{"compound": "monoclinic Mn₂Fe₂PtNi₃", "space_group": "C2/m, monoclinic", "method": "r2SCAN", "formation energy from the elements [eV atom⁻¹]": -0.18}
{"compound": "tetragonal Ti₄Ru₅Al", "space_group": "P4/mmm, tetragonal", "method": "PBEsol", "formation energy from the elements [eV atom⁻¹]": -0.76}
{"compound": "cubic ordered MgSe₀.₇₅S₀.₂₅", "space_group": "P4̄3m, cubic", "method": "GAM", "formation energy from the elements [eV atom⁻¹]": -0.87}
{"compound": "orthorhombic V₃C", "space_group": "Cmcm, orthorhombic", "method": "PET-OMAD-S (machine-learned potential)", "formation energy from the elements [eV atom⁻¹]": -0.41}
{"compound": "hexagonal SnS", "space_group": "P6₃/mmc, hexagonal", "method": "mBEEF", "formation energy from the elements [eV atom⁻¹]": -0.24, "experimental value": "SnS (Pnma): formation enthalpy -100 kJ/mol (298 K)"}
{"compound": "HfSn2Te6", "system": "sheet", "method": "PET-OMAD-S (machine-learned potential)", "formation energy from the elements [eV atom⁻¹]": -0.29}
{"compound": "rhombohedral SbCr₂AlO₆", "space_group": "R3, rhombohedral", "method": "WC", "remark": "doubtful: it includes the strain energy of another functional's geometry", "formation energy from the elements [eV atom⁻¹]": -2.09}
{"compound": "monoclinic Mg₂Ni₃O₈", "space_group": "C2/m, monoclinic", "method": "r2SCAN", "formation energy from the elements [eV atom⁻¹]": -1.59}
{"compound": "tetragonal Cu₄P₂BrCl", "space_group": "I4̄, tetragonal", "method": "MACE-MPA-0 (machine-learned potential)", "formation energy from the elements [eV atom⁻¹]": -0.12}
{"compound": "trigonal Ca₂SbI", "space_group": "P3m1, trigonal", "method": "PET-OMat-S+D3(BJ) (machine-learned potential)", "formation energy from the elements [eV atom⁻¹]": -1.33}
{"compound": "tetragonal MgCdZn₂S₄", "space_group": "I4̄2m, tetragonal", "method": "SCAN+rVV10", "remark": "doubtful: it includes the strain energy of another functional's geometry", "formation energy from the elements [eV atom⁻¹]": -1.09}
{"compound": "orthorhombic BaSr₄Ca", "space_group": "Amm2, orthorhombic", "method": "optB88-vdW", "formation energy from the elements [eV atom⁻¹]": 0.01}
{"compound": "Co2N", "space_group": "Pnnm", "method": "PBEsol", "formation energy from the elements [eV atom⁻¹]": -0.06}
{"compound": "CdGe3Se2Te2", "space_group": "R3m", "method": "LDA", "remark": "doubtful: it includes the strain energy of another functional's geometry", "formation energy from the elements [eV atom⁻¹]": -0.20}
{"compound": "NaAg3SnTe4", "space_group": "P-43m", "method": "r2SCAN", "formation energy from the elements [eV atom⁻¹]": -0.18}
{"compound": "cubic LaPt₃", "space_group": "Pm3̄m, cubic", "method": "HSE06", "remark": "doubtful: it includes the strain energy of another functional's geometry", "formation energy from the elements [eV atom⁻¹]": -1.01}
{"compound": "trigonal BaFePtO₆", "space_group": "P3̄1c, trigonal", "system": "spin-polarized, FM", "method": "rSCAN", "remark": "doubtful: it includes the strain energy of another functional's geometry", "formation energy from the elements [eV atom⁻¹]": -1.43}
{"compound": "TiMnSe4", "space_group": "C2/m", "method": "r2SCAN", "remark": "doubtful: it includes the strain energy of another functional's geometry", "formation energy from the elements [eV atom⁻¹]": -0.96}
{"compound": "orthorhombic GeSn₃TeSe₃", "space_group": "Amm2, orthorhombic", "method": "r2SCAN", "formation energy from the elements [eV atom⁻¹]": -0.30}
{"compound": "hexagonal YNi₂Mg₃", "space_group": "P6/mmm, hexagonal", "method": "r²SCAN+rVV10", "remark": "doubtful: it includes the strain energy of another functional's geometry", "formation energy from the elements [eV atom⁻¹]": -0.09}
{"compound": "Cr3Pd", "space_group": "Pm-3n", "method": "RPA@r²SCAN", "formation energy from the elements [eV atom⁻¹]": 0.15}
{"compound": "tetragonal Ba₂CoKN", "space_group": "P4/mmm, tetragonal", "method": "LDA", "formation energy from the elements [eV atom⁻¹]": -0.08}
{"compound": "trigonal Co₃CuInSn", "space_group": "P3m1, trigonal", "method": "r2SCAN", "formation energy from the elements [eV atom⁻¹]": 0.25}
{"compound": "monoclinic Sn₃Cd₃Se₂Te₄", "space_group": "Cm, monoclinic", "method": "rev-vdW-DF2", "formation energy from the elements [eV atom⁻¹]": -0.34}
{"compound": "orthorhombic CsKBi₃", "space_group": "Fmmm, orthorhombic", "method": "r2SCAN", "formation energy from the elements [eV atom⁻¹]": -0.39}
{"compound": "hexagonal TmZnSn", "space_group": "P6₃/mmc, hexagonal", "method": "PBEsol", "formation energy from the elements [eV atom⁻¹]": -0.56}
{"compound": "rhombohedral AgVF₆", "space_group": "R3̄, rhombohedral", "method": "TM", "formation energy from the elements [eV atom⁻¹]": -2.35}
{"compound": "tetragonal SrCaSn₂O₆", "space_group": "P4/mmm, tetragonal", "method": "r2SCAN", "formation energy from the elements [eV atom⁻¹]": -2.42}
{"compound": "PbSnTe2", "space_group": "Pmm2", "method": "PBEsol", "formation energy from the elements [eV atom⁻¹]": -0.32}
{"compound": "rhombohedral CsSbTe₂", "space_group": "R3m, rhombohedral", "method": "RPA@r²SCAN", "remark": "doubtful: it includes the strain energy of another functional's geometry", "formation energy from the elements [eV atom⁻¹]": -0.58}
{"compound": "FeTi2Ge2", "space_group": "P4/mbm", "method": "LDA", "remark": "doubtful: it includes the strain energy of another functional's geometry", "formation energy from the elements [eV atom⁻¹]": -0.59}
{"compound": "orthorhombic PdAg₂O", "space_group": "Cmcm, orthorhombic", "method": "PBEsol", "formation energy from the elements [eV atom⁻¹]": -0.11}